Formula; Space group; System; lab value; Functional; Remark; Result
InAlP2 (P-4m2) with Mg on 6.25% of the In sites (6.8×10²⁰ cm⁻³); -; ordered alloy, periodic array of neutral dopants, at the undoped r2SCAN lattice, no spin-orbit coupling; -; DFT (r2SCAN); not checked against measurements; "VBM position above EF 0.198 eV; height of the conduction-band minimum (CBM) above the Fermi energy 2.136 eV"
the reaction Al(CH3)3Cl* → Al(CH3)2Cl* + CH3* on Ni(111); -; -; -; harmonic transition-state theory on RPBE//rev-vdW-DF2; "a bond is so stretched that an adsorbate may be little more than its pieces; only an estimate, as no saddle converged"; "log10 of the forward rate coefficient in s⁻¹ at 200 °C 11.6; log10 of the forward rate coefficient in s⁻¹ at 300 °C 11.7; log10 of the forward rate coefficient in s⁻¹ at 400 °C 11.8"
glassy As2Se3; -; reaction As-Se + NH3 → As-NH2 + H-Se of one molecule with one As-Se bond, mean over 3 typical bonds; -; r2SCAN on r2SCAN+rVV10 geometries; "barely checked against measurements; a learned potential made the glass; probably about 0.2 eV too low, to judge by coupled cluster on molecules; at some sites the attacked bond doesn't fully break; a higher saddle may lie on the way; at some sites a higher saddle may lie on the way; at some sites it includes the molecule's move from another atom, where it may react more easily"; ΔE‡ relative to the molecule's lowest minimum beside the bond 1.42 eV
OH-terminated amorphous SiO2 (4.1 OH nm⁻²); -; "band of the symmetric Si-C stretch of CH3 bonded to Si (mixed with the motion of the slab's own bonds; symmetric Si-O stretch of O bonded to two Si; one mode per cell) at the reacting site after the step O-H* + SiMe3(NMe2) → O-SiMe2(NMe2)* + CH4, 1.5 nm² cell"; -; r2SCAN+rVV10; "one small patch, and a learned potential made the glass; noisy force constants; the product may have lower forms"; k∥ (Cartesian, interatomic, along the bond) 15.7 eV/Å²
silicon; -; defect pair of the C interstitial and substitutional Bi, in its lowest form at each charge; -; DFT (r2SCAN); -; "relaxation volume in charge state +1 with the Fermi level at the valence band maximum 24.8 Å³; trace of the relaxation volume tensor for q = +1, EF at the CBM 22.0 Å³; minimum dE_f/dε over defect orientations for biaxial tensile strain in the (001) plane, q = +1, EF at the VBM -274 meV/%; maximum dE_f/dε over defect orientations for biaxial tensile strain in the (001) plane, q = +1, EF at the VBM -21 meV/%; minimum ∂E_form/∂ε over orientations, uniaxial tension along [110] with lateral relaxation, charge state +1, Fermi level at Ev -151 meV/%; maximum strain derivative of the defect formation energy over orientations, uniaxial tension along [110], charge state +1, Fermi level at the VBM 30 meV/%"
Si dangling bond (Si_3≡Si•) with added S near the HfO2/Si(001) interface; -; 0.6 Å into the Si from interface 1, the upper (001) face of Si against HfO2; -; hybrid DFT (HSE06); "one site in one model; the site was built around H, so may be tight; a lower structure may be missing; the passivant also bonds to other atoms; the defect moves or rebonds away from this site; not checked against measurements"; "binding energy of S relative to a free S atom (positive if bound), charge state 0 before and after binding 3.89 eV; BE relative to gas-phase atomic S (EF = (EC + EV)/2 of Si, positive = favorable binding) 3.89 eV; energy gained on binding a free sulfur atom when the Fermi level lies at the conduction band minimum of silicon 3.62 eV"
reaction HCOOH* → HCO* + OH* on Ru(10-15) precovered with 1.2 dmbd per nm²; -; 1.69 nm² cell, dmbd: 2,3-dimethylbutadiene; -; harmonic transition-state theory on RPBE//rev-vdW-DF2; an adsorbed state may be short-lived; "log10 of the forward rate coefficient in s⁻¹ at 200 °C 9.5; log10 of the forward rate coefficient in s⁻¹ at 300 °C 10.2; log10 of the forward rate coefficient in s⁻¹ at 400 °C 10.6"
tungsten(833) surface; No. 229; unreconstructed, vicinal to (211); W (Im-3m): mean surface energy = 2.9 J/m² (crystal-vapor); LDA on rescaled PBEsol geometries; not checked against measurements; specific surface energy 4.07 J m-2
reaction in water of the OH⁻ anion with the silicon nitride model compound Si(NH2)3-NH2 to break the Si–N bond; -; 4 further explicit waters, etchant at 1 mol/L, associative path; -; LC-ωPBE-D3(BJ)/SMD//B3LYP-D4; this method missed its lab check; "relative Gibbs energy of the pre-reactive complex (25 °C, separated reactants as zero) 26.0 kJ mol⁻¹; Gibbs free energy of the first transition state (Si-O bond formation) relative to the separated reactants at 25 °C 64.8 kJ mol⁻¹; G(first intermediate, adduct) − G(separated reactants) at 25 °C 42.0 kJ mol⁻¹; relative Gibbs energy of the adduct INT2 (25 °C, separated reactants as zero) 11.8 kJ mol⁻¹; relative Gibbs energy of TS3 (Si-N scission, 25 °C, separated reactants = 0) 17.3 kJ mol⁻¹; relative Gibbs energy of the post-reaction complex (25 °C, separated reactants as zero) -43.7 kJ mol⁻¹"
the reaction SiH2I2* → SiH2I* + I* on Si-terminated TaSi2(10-12) precovered with 7.9 CH3 per nm²; -; 1.53 nm² cell; -; harmonic transition-state theory on rev-vdW-DF2; "this method missed its lab check on clean surfaces' barriers; the surface itself rearranges; an adsorbed state may be short-lived; it may split as it lands; the layer has a lower arrangement that the search missed; a lower path, on which other bonds change too, may exist; the barrier may be too low, as DFT didn't follow the whole path"; "log10 of the forward rate coefficient in s⁻¹ at 200 °C -8.9; log10 of the forward rate coefficient in s⁻¹ at 300 °C -5.2; log10 of the forward rate coefficient in s⁻¹ at 400 °C -2.6"
bond-breaking step Ir(CH2CHCH2)3* → Ir(CH2CHCH2)2(CH2CCH2)* + H* on oxygen-precovered iridium (111), 5.0 O nm⁻²; -; 1.61 nm² cell; -; harmonic transition-state theory on RPBE//rev-vdW-DF2; "may be too fast, as any rise to the separated fragments isn't counted; the reactant is unbound in this method, so this means little"; "log10 of the forward rate coefficient in s⁻¹ at 200 °C 9.0; log10 of the forward rate coefficient in s⁻¹ at 300 °C 9.8; log10 of the forward rate coefficient in s⁻¹ at 400 °C 10.3"
monoclinic HfO2(001) after fluorination, with 7.6 F atoms/nm² in bridge sites; -; intact adsorbed NF3, coverage 0.95 per nm²; -; r2SCAN on r2SCAN+rVV10 geometries; "one of several forms of this termination; the surface is metastable, as it has a lower form; at best metastable, as a reacted form is lower"; adsorption-induced vacuum level shift ΔE_vac (relative to the surface without adsorbate) -0.27 eV
amorphous oxide with a metal composition of In:Ga:Zn = 5:1:6; -; Zn atom (bonded to 6 O at 2.01 to 2.44 Å), defect-free, quenched sample 7; -; LAK on r2SCAN geometries; "such values missed their lab check; a learned potential made the glass"; ⁶⁷Zn quadrupole coupling constant (C_Q) -21.9 MHz
wurtzite AlN; P63mc; Si on Al's site next to Zn on Al's site, charge +1, spin 1/2, about C1 symmetry, nucleus: N with 3 Al at 1.84 to 1.89 Å and 1 Zn at 1.95 Å, 3.28 Å from the atom with the most spin; -; DD-PBE0 on HSE06 geometries; -; "isotropic hyperfine parameter A_iso of ¹⁴N 2.11 MHz; dipolar hyperfine coupling T of ¹⁴N (A∥ = A_iso + 2T) 3.20 MHz; e²Qq/h (¹⁴N) 0.96 MHz; spin-up minus spin-down electron count in the atom's Voronoi cell 0.059 electrons"
amorphous oxide with a metal composition of In:Ga:Zn = 1:2:1; -; "Zn atom (bonded to 4 O; 3.48 Å from the defect) at interstitial H (charge -1; as H on metal; nearest metals Zn at 1.6 Å, Zn at 1.8 Å, Zn at 2.9 Å, In at 3.3 Å and Ga at 3.5 Å)"; -; DFT (r2SCAN); "such values missed their lab check; a learned potential made the glass; usually not the lowest form at this charge; includes a lasting rearrangement of the glass"; "⁶⁷Zn quadrupole coupling constant (C_Q) 21.5 MHz; η (EFG) 0.44"
reactant complex (RC) of the protolysis Ti(CH3O)3F(g) + CH3OH(g) → Ti(CH3O)4(g) + HF(g); -; singlet; -; ωB97X-D3(BJ); -; "entropy change from the isolated reactants at 298 K and 1 bar -160.5 J/(mol K); net Hirshfeld charge on the first reactant moiety -0.17 e"
amorphous In-Zn mixed oxide with a molar In-to-Zn ratio of 1:1; -; "Zn atom (neighbours O at 1.82, 1.86 and 2.00 Å; nearest metal Zn at 2.81 Å; 2.62 Å from the defect) at an O vacancy (charge +2; the missing O was bonded to 1 In and 3 Zn; nearest metals In at 1.9 Å, Zn at 2.2 Å, Zn at 2.6 Å, Zn at 3.0 Å and Zn at 3.3 Å)"; -; DFT (r2SCAN); "such values missed their lab check; a learned potential made the glass; includes a lasting rearrangement of the glass"; "⁶⁷Zn quadrupole coupling constant (C_Q) 53.5 MHz; η (EFG) 0.65"
Ru(tmm)(CO)3 adsorbed on Al/Ru-terminated RuAl(110); -; tmm: trimethylenemethane; -; RPBE//rev-vdW-DF2; "the same calculation in rev-vdW-DF2 missed its lab check on binding energies; a pose with a barely broken bond is lower; some starts fell apart, so it may be short-lived"; "harmonic Gibbs free energy of adsorption at 10 Pa and 200 °C 0.53 eV; harmonic Gibbs free energy of adsorption at 10 Pa and 300 °C 0.84 eV; harmonic Gibbs free energy of adsorption at 10 Pa and 400 °C 1.15 eV"
hydrogenated amorphous silicon (a-Si:H) containing 10% hydrogen (H12Si108 supercell); -; reaction Si-H + NH3 → Si-NH2 + H2 of one molecule with one Si-H bond, at one 1.5 Å bond picked for a low transition state, with the attacked Si bonded to H at 1.50, Si at 2.35, Si at 2.36 and Si at 2.38 Å, and the leaving H to 1 Si, with the molecule beside it, before it reacts; -; r2SCAN+rVV10; "a learned potential made the glass; other bonds change too"; "distance between the attacked Si and the leaving H 1.50 Å; Si···N separation of the attacked centre and the guest molecule's N 4.97 Å; N–H distance (N from the molecule, H the transferred atom) 1.03 Å; distance d between the departing hydrogen and the hydrogen being transferred 3.39 Å"
Si0.5Ge0.5(100)-(2×1), with one Cl on each dimer atom; -; etch step (*Ge)(*Si)(*SiCl)GeCl + Cl(g) → (*Ge)(*SiCl)GeCl2 + *Si• (Cl• breaking the Ge-Si back bond, from the Ge side), at a site where one Ge atom starts bonded to Cl at 2.16, Si at 2.41, Si at 2.47, Ge at 2.44 Å, 1.22 nm² cell; -; HSE06-D3(BJ)//r2SCAN+rVV10; "this method missed its lab check on barriers; one random arrangement of the alloy; other bonds change too; semilocal DFT tends to lower or remove radicals' barriers; the saddle may be that of another motion; without the halogen atom's spin-orbit coupling"; transition-state energy vs. reactants at infinite separation -0.12 eV
rhodium silicide; No. 62; -; RhSi (P213): formation enthalpy = -122.17 kJ/mol; DFT (r2SCAN); -; formation energy -0.85 eV atom⁻¹
amorphous In-Zn mixed oxide with a molar In-to-Zn ratio of 5:1; -; "O atom (bonded to 4 In; 2.25 Å from the defect) at interstitial H (charge +1; as a hydroxyl; nearest metals Zn at 2.5 Å, In at 2.6 Å, In at 2.7 Å, In at 2.9 Å and In at 3.1 Å)"; -; DFT (r2SCAN); "such values missed their lab check; a learned potential made the glass"; "¹⁷O NMR quadrupolar coupling parameter C_Q -2.38 MHz; η (EFG) 0.40"
glassy HfSiO4; -; reaction Si-O + H2S → Si-SH + H-O of one molecule with one Si-O bond, at one 1.66 Å bond picked as typical, with the attacked Si bonded to 4 O, and the leaving O to 1 Si and 2 Hf at angles of 100° and 101° to the bond, in the product; -; r2SCAN+rVV10; "a learned potential made the glass; other bonds change too"; "Bader effective charge of the Si being attacked 3.10 e; Bader charge q(O) of the leaving atom -1.30 e; Bader charge on the S atom of the molecule -0.67 e; Bader charge on the transferred H atom 0.64 e"
extra Y atom in amorphous fluorosilicate glass (SiOF) with 7% F; -; charge +1, mean over cells; -; r2SCAN+rVV10 on r2SCAN geometries; "not checked against measurements; the glass is a bond-switching model; charge or spin leaves the guest in some cells; a lower path may be missing; an electronic state is unsure"; migration barrier over 10 Å from the lowest-energy site 2.76 eV